First-principles data

double perovskite WNiCa2O6 by r2SCAN+U -> OH* binding free energy ΔG_OH 0.52 eV, overpotential for the oxygen evolution reaction (OER) 1.25 V, reaction free energy of the OH* → O* step 2.48 eV, absolute deviation of ΔG_O − ΔG_OH from 1.6 eV 0.88 eV
Mn2TeO6 in P42/mnm by r²SCAN -> OH* binding free energy ΔG_OH 0.91 eV, overpotential for the oxygen evolution reaction (OER) 0.86 V, reaction free energy of the OH* → O* step 2.09 eV, absolute deviation of ΔG_O − ΔG_OH from 1.6 eV 0.49 eV
sarcopside ferrous orthophosphate in P21/c by r2SCAN+U -> OH* binding free energy ΔG_OH 0.64 eV, overpotential for the oxygen evolution reaction (OER) 0.96 V, reaction free energy of the OH* → O* step 1.30 eV
Sr2GdRuO6 in P21/c by r²SCAN -> OH* binding free energy ΔG_OH 0.34 eV, overpotential for the oxygen evolution reaction (OER) 0.65 V, reaction free energy of the OH* → O* step 1.50 eV, absolute deviation of ΔG_O − ΔG_OH from 1.6 eV 0.10 eV
triclinic V3Sc2O8 in P-1 by r2SCAN+U -> OH* binding free energy ΔG_OH -0.42 eV, overpotential for the oxygen evolution reaction (OER) 1.57 V, reaction free energy of the OH* → O* step 0.32 eV, absolute deviation of ΔG_O − ΔG_OH from 1.6 eV 1.28 eV
calcite-type vanadium(III) borate by r2SCAN+U -> OH* binding free energy ΔG_OH 0.32 eV, overpotential for the oxygen evolution reaction (OER) 1.57 V, reaction free energy of the OH* → O* step 0.61 eV, absolute deviation of ΔG_O − ΔG_OH from 1.6 eV 0.99 eV
delafossite ScAgO2 by r²SCAN -> OH* binding free energy ΔG_OH 1.61 eV, overpotential for the oxygen evolution reaction (OER) 0.94 V, reaction free energy of the OH* → O* step 2.17 eV, absolute deviation of ΔG_O − ΔG_OH from 1.6 eV 0.57 eV
monoclinic nickel(II) tungstate in P2/c by r2SCAN+U -> OH* binding free energy ΔG_OH 2.11 eV, overpotential for the oxygen evolution reaction (OER) 0.89 V, reaction free energy of the OH* → O* step 2.12 eV
monoclinic VHfO4 in C2/m by r2SCAN+U -> OH* binding free energy ΔG_OH 0.40 eV
ZnTa2O6 in Pbcn by r²SCAN -> OH* binding free energy ΔG_OH 1.27 eV, reaction free energy of the OH* → O* step 2.89 eV, absolute deviation of ΔG_O − ΔG_OH from 1.6 eV 1.29 eV
tetragonal NbPrNaKO5 in P4/nmm by r²SCAN -> OH* binding free energy ΔG_OH 1.36 eV
tetragonal GeMoO4 in I41md by r2SCAN+U -> OH* binding free energy ΔG_OH -0.08 eV, overpotential for the oxygen evolution reaction (OER) 1.86 V, reaction free energy of the OH* → O* step 0.28 eV, absolute deviation of ΔG_O − ΔG_OH from 1.6 eV 1.32 eV
monoclinic iron(III) phosphate by r2SCAN+U -> OH* binding free energy ΔG_OH 1.58 eV, overpotential for the oxygen evolution reaction (OER) 1.28 V, reaction free energy of the OH* → O* step 2.51 eV
orthorhombic Fe3P2O11H3 in Pbcn by r2SCAN+U -> OH* binding free energy ΔG_OH 2.27 eV, overpotential for the oxygen evolution reaction (OER) 1.04 V, reaction free energy of the OH* → O* step 2.13 eV
perovskite VDyO3 by r2SCAN+U -> OH* binding free energy ΔG_OH -1.44 eV, overpotential for the oxygen evolution reaction (OER) 1.74 V, reaction free energy of the OH* → O* step 0.48 eV, absolute deviation of ΔG_O − ΔG_OH from 1.6 eV 1.12 eV
CrVMoO7 in P-1 by r2SCAN+U -> OH* binding free energy ΔG_OH 1.31 eV, overpotential for the oxygen evolution reaction (OER) 0.41 V, reaction free energy of the OH* → O* step 1.15 eV
double perovskite TiNiLa2O6 by r2SCAN+U -> OH* binding free energy ΔG_OH 0.48 eV, overpotential for the oxygen evolution reaction (OER) 0.82 V, reaction free energy of the OH* → O* step 2.05 eV
cubic Mo2MgO4 in Fd-3m by r2SCAN+U -> OH* binding free energy ΔG_OH -1.56 eV, overpotential for the oxygen evolution reaction (OER) 2.21 V, reaction free energy of the OH* → O* step 0.05 eV, absolute deviation of ΔG_O − ΔG_OH from 1.6 eV 1.55 eV
triclinic Mn3Li2O7 in P-1 by r2SCAN+U -> OH* binding free energy ΔG_OH 0.96 eV, overpotential for the oxygen evolution reaction (OER) 0.67 V, reaction free energy of the OH* → O* step 1.90 eV
ErFeO3 in Pnma by r²SCAN -> OH* binding free energy ΔG_OH 0.17 eV
LiMo2O4 in Imma by r2SCAN+U -> OH* binding free energy ΔG_OH -1.36 eV, overpotential for the oxygen evolution reaction (OER) 1.90 V, reaction free energy of the OH* → O* step 0.29 eV
spinel cobalt(II) chromite by r2SCAN+U -> OH* binding free energy ΔG_OH 0.27 eV, overpotential for the oxygen evolution reaction (OER) 0.56 V, reaction free energy of the OH* → O* step 1.79 eV, absolute deviation of ΔG_O − ΔG_OH from 1.6 eV 0.19 eV
Sr2CoWO6 in P21/c by r2SCAN+U -> OH* binding free energy ΔG_OH -0.12 eV, overpotential for the oxygen evolution reaction (OER) 0.54 V, reaction free energy of the OH* → O* step 1.76 eV, absolute deviation of ΔG_O − ΔG_OH from 1.6 eV 0.16 eV
orthorhombic FeDy2SbO7 in Imma by r2SCAN+U -> OH* binding free energy ΔG_OH 1.99 eV, overpotential for the oxygen evolution reaction (OER) 0.93 V, reaction free energy of the OH* → O* step 2.16 eV
monoclinic V3Ni3Li4Sb2O16 in Cm by r2SCAN+U -> OH* binding free energy ΔG_OH -0.32 eV, overpotential for the oxygen evolution reaction (OER) 1.42 V, reaction free energy of the OH* → O* step 1.14 eV
AlVO4 in P-1 by r2SCAN+U -> OH* binding free energy ΔG_OH 3.09 eV, overpotential for the oxygen evolution reaction (OER) 1.86 V, reaction free energy of the OH* → O* step 1.93 eV, absolute deviation of ΔG_O − ΔG_OH from 1.6 eV 0.33 eV
FeO in C2/c by r2SCAN+U -> OH* binding free energy ΔG_OH 0.59 eV, overpotential for the oxygen evolution reaction (OER) 0.88 V, reaction free energy of the OH* → O* step 2.11 eV
triclinic CuGd3O6 in P-1 by r²SCAN -> OH* binding free energy ΔG_OH 0.35 eV
orthorhombic VSnO4 in Cmmm by r2SCAN+U -> OH* binding free energy ΔG_OH 0.35 eV, overpotential for the oxygen evolution reaction (OER) 1.22 V, reaction free energy of the OH* → O* step 0.98 eV, absolute deviation of ΔG_O − ΔG_OH from 1.6 eV 0.62 eV